{"formula": "tetragonal Rb4UO5", "sg": "I4, tetragonal", "case": "temperature: 300", "xc": "Boltzmann equation in PET-OMat, on a structure that the potential relaxed and DFT didn't", "relative weight of the Wigner coherence term in κ_lat at room temperature (BTE with an ML interatomic potential) [%]": 9, "fractional four-phonon scattering rate Γ4/Γ_tot of heat-carrying phonons at room temperature from the Boltzmann transport equation (BTE) using an ML interatomic potential [%]": 10, "mean free path above which phonons carry half of the heat at room temperature (Boltzmann transport, machine-learned potential) [nm]": 23.3}
{"formula": "tetragonal BaB2S4", "sg": "I422, tetragonal", "case": "temperature: 300", "xc": "Boltzmann equation in PET-MAD, on a structure that the potential relaxed and DFT didn't", "relative weight of the Wigner coherence term in κ_lat at room temperature (BTE with an ML interatomic potential) [%]": 2, "fractional four-phonon scattering rate Γ4/Γ_tot of heat-carrying phonons at room temperature from the Boltzmann transport equation (BTE) using an ML interatomic potential [%]": 7, "mean free path above which phonons carry half of the heat at room temperature (Boltzmann transport, machine-learned potential) [nm]": 25.2}
{"formula": "rhombohedral Fe3RuTe8", "sg": "R-3, rhombohedral", "case": "temperature: 300", "xc": "Boltzmann equation in PET-MAD, on a structure that the potential relaxed and DFT didn't", "relative weight of the Wigner coherence term in κ_lat at room temperature (BTE with an ML interatomic potential) [%]": 2, "fractional four-phonon scattering rate Γ4/Γ_tot of heat-carrying phonons at room temperature from the Boltzmann transport equation (BTE) using an ML interatomic potential [%]": 3, "mean free path above which phonons carry half of the heat at room temperature (Boltzmann transport, machine-learned potential) [nm]": 72.2, "BTE-calculated a-axis lattice thermal conductivity κL at room temperature using a machine learning potential (MLP) [W/(m·K)]": 9.85, "lattice thermal conductivity along the b axis at room temperature from the Boltzmann transport equation with a machine-learning potential [W/(m·K)]": 9.85, "κL,c(300 K) from MLIP + phonon BTE [W/(m·K)]": 9.73}
{"formula": "orthorhombic Ba3SnSe4I2", "sg": "Cmc21, orthorhombic", "case": "temperature: 300", "xc": "Boltzmann equation in PET-MAD, on a structure that the potential relaxed and DFT didn't", "relative weight of the Wigner coherence term in κ_lat at room temperature (BTE with an ML interatomic potential) [%]": 28, "fractional four-phonon scattering rate Γ4/Γ_tot of heat-carrying phonons at room temperature from the Boltzmann transport equation (BTE) using an ML interatomic potential [%]": 8, "mean free path above which phonons carry half of the heat at room temperature (Boltzmann transport, machine-learned potential) [nm]": 14.3}
{"formula": "LaBiS3", "sg": "Pnma", "case": "temperature: 300", "xc": "Boltzmann equation in PET-MAD, on a structure that the potential relaxed and DFT didn't", "relative weight of the Wigner coherence term in κ_lat at room temperature (BTE with an ML interatomic potential) [%]": 22, "fractional four-phonon scattering rate Γ4/Γ_tot of heat-carrying phonons at room temperature from the Boltzmann transport equation (BTE) using an ML interatomic potential [%]": 11, "mean free path above which phonons carry half of the heat at room temperature (Boltzmann transport, machine-learned potential) [nm]": 6.7}
{"formula": "tetragonal AlTaO4", "sg": "I41md, tetragonal", "case": "temperature: 300, grain: 20", "xc": "Boltzmann equation in PET-MAD, on a structure that the potential relaxed and DFT didn't", "relative weight of the Wigner coherence term in κ_lat at room temperature (BTE with an ML interatomic potential) [%]": 5, "fractional four-phonon scattering rate Γ4/Γ_tot of heat-carrying phonons at room temperature from the Boltzmann transport equation (BTE) using an ML interatomic potential [%]": 5, "mean free path above which phonons carry half of the heat at room temperature (Boltzmann transport, machine-learned potential) [nm]": 25.8, "orientationally averaged lattice thermal conductivity κ_lat with grain-boundary scattering (d = 20 nm, T = 300 K, ML potential, BTE) [W/(m·K)]": 4.62}
{"formula": "CaBrCl", "sg": "Pmn21", "case": "temperature: 300", "xc": "Boltzmann equation in PET-MAD, on a structure that the potential relaxed and DFT didn't", "relative weight of the Wigner coherence term in κ_lat at room temperature (BTE with an ML interatomic potential) [%]": 11, "fractional four-phonon scattering rate Γ4/Γ_tot of heat-carrying phonons at room temperature from the Boltzmann transport equation (BTE) using an ML interatomic potential [%]": 22, "mean free path above which phonons carry half of the heat at room temperature (Boltzmann transport, machine-learned potential) [nm]": 6.4}
{"formula": "rhombohedral K3Ag3P2", "sg": "R-3m, rhombohedral", "case": "temperature: 300", "xc": "Boltzmann equation in PET-MAD, on a structure that the potential relaxed and DFT didn't", "relative weight of the Wigner coherence term in κ_lat at room temperature (BTE with an ML interatomic potential) [%]": 18, "fractional four-phonon scattering rate Γ4/Γ_tot of heat-carrying phonons at room temperature from the Boltzmann transport equation (BTE) using an ML interatomic potential [%]": 17, "mean free path above which phonons carry half of the heat at room temperature (Boltzmann transport, machine-learned potential) [nm]": 8.5}
{"formula": "orthorhombic Rb2SnSb2", "sg": "Ibam, orthorhombic", "case": "temperature: 300", "xc": "Boltzmann equation in PET-MAD, on a structure that the potential relaxed and DFT didn't", "relative weight of the Wigner coherence term in κ_lat at room temperature (BTE with an ML interatomic potential) [%]": 9, "fractional four-phonon scattering rate Γ4/Γ_tot of heat-carrying phonons at room temperature from the Boltzmann transport equation (BTE) using an ML interatomic potential [%]": 15, "mean free path above which phonons carry half of the heat at room temperature (Boltzmann transport, machine-learned potential) [nm]": 16.3}
{"formula": "orthorhombic BaPdPtO4", "sg": "Pnma, orthorhombic", "case": "temperature: 300", "xc": "Boltzmann equation in PET-MAD, on a structure that the potential relaxed and DFT didn't", "relative weight of the Wigner coherence term in κ_lat at room temperature (BTE with an ML interatomic potential) [%]": 3, "fractional four-phonon scattering rate Γ4/Γ_tot of heat-carrying phonons at room temperature from the Boltzmann transport equation (BTE) using an ML interatomic potential [%]": 4, "mean free path above which phonons carry half of the heat at room temperature (Boltzmann transport, machine-learned potential) [nm]": 23.5}
{"formula": "hexagonal SrAl2GeO6", "sg": "P63/m, hexagonal", "case": "temperature: 300", "xc": "Boltzmann equation in PET-MAD, on a structure that the potential relaxed and DFT didn't", "relative weight of the Wigner coherence term in κ_lat at room temperature (BTE with an ML interatomic potential) [%]": 3, "fractional four-phonon scattering rate Γ4/Γ_tot of heat-carrying phonons at room temperature from the Boltzmann transport equation (BTE) using an ML interatomic potential [%]": 3, "mean free path above which phonons carry half of the heat at room temperature (Boltzmann transport, machine-learned potential) [nm]": 29.1}
{"formula": "LaAsO4", "sg": "P21/c", "case": "temperature: 300", "xc": "Boltzmann equation in PET-MAD, on a structure that the potential relaxed and DFT didn't", "relative weight of the Wigner coherence term in κ_lat at room temperature (BTE with an ML interatomic potential) [%]": 16, "fractional four-phonon scattering rate Γ4/Γ_tot of heat-carrying phonons at room temperature from the Boltzmann transport equation (BTE) using an ML interatomic potential [%]": 9, "mean free path above which phonons carry half of the heat at room temperature (Boltzmann transport, machine-learned potential) [nm]": 11.3}